Calculated properties

Calculations on random substitution of ruthenium by rhodium in Ru [P63/mmc, No. 194] (mean over directions with stationary atoms, 6.2 defects for every 100 sites of the host lattice) with r²SCAN + Kubo-Greenwood on PBEsol geometries yield a residual resistivity of 2.7 μΩ cm and a residual resistivity per defect concentration of 0.43 μΩ cm per % of sites. Calculations on anti-site disordering in Hf2Si [I4/mcm, No. 140] (S_LRO = 0.74, versus 1 for the ordered crystal and 0 for random site occupancy, static ions, orientational average) with PBEsol + Kubo-Greenwood (remark: not checked against measurements) yield a residual resistivity of 181 μΩ cm. With r²SCAN + Kubo-Greenwood on PBEsol geometries, we obtain for amorphous Ni60Al15C25 (a-Ni60Al15C25) (MQ model, ferromagnetic initialisation, without lattice vibrations, both spin channels conducting in parallel) (remark: the same calculation in PBEsol missed its lab check on glasses; some light atoms bonded to each other; this functional tends to overestimate metals' moments; a learned potential made the glass) a residual resistivity of 191 μΩ cm. Calculations on random substitution of nickel by nitrogen in Ni2Al3 [P-3m1, No. 164] (concentration 15% on the nickel sublattice, 6.0 per 100 sites overall, frozen ions, orientationally averaged) with r²SCAN + Kubo-Greenwood on PBEsol geometries (remark: many defects may have changed form on relaxing) yield a residual resistivity of 124 μΩ cm and a residual resistivity per defect concentration of 21 μΩ cm per % of sites. With r²SCAN + Kubo-Greenwood on PBEsol geometries, we obtain for random substitution of silicon by nickel in Ni2Si [Pnma, No. 62] (6.2 per 100 lattice sites, i.e. 19% of the Si sublattice, ferromagnetic initialization, static lattice, directionally averaged, two-current model) (remark: spin mixing could raise it; this functional tends to overestimate metals' moments) a residual resistivity of 81.9 μΩ cm and a residual resistivity per defect concentration of 13 μΩ cm per % of sites. With LDA + Kubo-Greenwood on PBEsol geometries, we obtain for random substitution of aluminum by silicon in Al3Sc [Pm-3m, No. 221] (concentration 16% on the aluminum sublattice, 12.0 per 100 sites overall, frozen ions, orientationally averaged) a residual resistivity of 20.5 μΩ cm and a residual resistivity per defect concentration of 1.7 μΩ cm per % of sites. Calculations on carbon atoms inserted at random interstitial positions in CoSi2 [Fm-3m, No. 225] (5.8 defects per 100 lattice sites, starting position selected by DFT screening, no phonons, orientationally averaged) with LDA + Kubo-Greenwood on PBEsol geometries (remark: not checked against measurements; the interstitials may not be on their most stable site; another site could change it twofold or more) yield a residual resistivity of 56.8 μΩ cm and a residual resistivity per defect concentration of 9.8 μΩ cm per % of sites. With r²SCAN + Kubo-Greenwood on PBEsol geometries, we obtain for randomly placed W atoms on Cu sites in Cu [Fm-3m] (12.0 per 100 lattice sites, atoms at rest, averaged over directions) a residual resistivity of 138 μΩ cm and a residual resistivity per defect concentration of 11 μΩ cm per % of sites. Calculations on random substitution of silicon by calcium in CaSi [Cmcm, No. 63] (concentration 12% on the silicon sublattice, 6.2 per 100 sites overall, frozen ions, orientationally averaged) with PBEsol + Kubo-Greenwood (remark: the host has few or slow carriers, so it may be off severalfold; many defects may have changed form on relaxing) yield a residual resistivity of 241 μΩ cm and a residual resistivity per defect concentration of 39 μΩ cm per % of sites. Calculations on randomly placed Pd atoms on Ir sites in Ir [Fm-3m] (12.0 per 100 lattice sites, atoms at rest, averaged over directions) with r²SCAN + Kubo-Greenwood on PBEsol geometries (remark: spin-orbit coupling, which is left out, would probably raise it) yield a residual resistivity of 15.6 μΩ cm and a residual resistivity per defect concentration of 1.3 μΩ cm per % of sites. With LDA + Kubo-Greenwood on PBEsol geometries, we obtain for amorphous Ni30Al45N25 (a-Ni30Al45N25) (melt-quenched, static structure) (remark: the same calculation in r2SCAN missed its lab check on glasses; the true value may be far higher, owing to localization; its elements have begun to separate, so it may depend on the cell's size; not fully relaxed; a learned potential made the glass) a residual resistivity of 337 μΩ cm. Calculations on random substitution of silicon by aluminum in NiSi2 [Fm-3m, No. 225] (concentration 9% on the silicon sublattice, 5.8 per 100 sites overall, frozen ions, orientationally averaged) with r²SCAN + Kubo-Greenwood on PBEsol geometries (remark: the extrapolation to zero broadening is over 20% unsure; may be somewhat high, as the method gives the perfect crystal a resistivity too) yield a residual resistivity of 8.1 μΩ cm and a residual resistivity per defect concentration of 1.4 μΩ cm per % of sites.